r2SCAN+U gives Mn2V3W(PO4)6 (P1, No. 1) a calculated minimum vertical gap between the valence and conduction bands of 1.34 eV and a bandgap calculated with spin–orbit coupling (SOC) of 1.26 eV. hybrid DFT (HSE06) gives NaTlMoBr6 (P-31c, No. 163) a calculated minimum vertical gap between the valence and conduction bands of 1.18 eV. hybrid DFT (HSE06) gives elpasolite-type K2LiFeF6 a calculated minimum vertical gap between the valence and conduction bands of 5.12 eV. hybrid DFT (HSE06) gives KTl2AsBr6 (R-3) a calculated minimum vertical gap between the valence and conduction bands of 3.86 eV, a bandgap calculated with spin–orbit coupling (SOC) of 3.51 eV and a calculated minimum vertical band gap in the presence of SOC of 3.75 eV.